DFT results

## SrB2S4 (space group P21/c)
DFT-r2SCAN results
principal component of the electric field gradient at the strontium site: -3.18 ×10²¹ V/m²
quadrupole asymmetry parameter for strontium: 0.35
Sr quadrupolar coupling magnitude: 23.5 MHz
Sr NQR frequency ν_NQR (highest line): 3.87 MHz

## IrMgRuV (space group No. 216)
DFT-r2SCAN results
V 3d PDOS at EF (states/eV/V atom): 0.18
Ru 4d PDOS at EF (states/eV/Ru atom): 0.064
Ir 5d PDOS at EF (states/eV/Ir atom): 0.046

## La2O2Pt (space group No. 139)
DFT-r2SCAN results
number of 5d electrons per lanthanum atom in filled states: 1.3
VBM-referenced center of mass of the occupied La 5d partial DOS: -2.98 eV
number of 4f electrons per lanthanum atom in filled states: 0.2
VBM-referenced center of mass of the occupied La 4f partial DOS: -2.17 eV
number of 5d electrons per platinum atom in filled states: 9.3
VBM-referenced center of mass of the occupied Pt 5d partial DOS: -0.99 eV

## H4HfV2 (space group No. 88)
DFT-r2SCAN results
real part of the relative permittivity at 633 nm: 0.81
imaginary permittivity ε″ at 633 nm: 26